Computed values

Within HSE06 hybrid DFT, a (110)-oriented Ba$_{2}$CdAsBi surface in Cmc2$_{1}$ (9.1 Å thin film) is found to have an E$_{vac}$ − E$_{VBM}$ of 2.83 eV.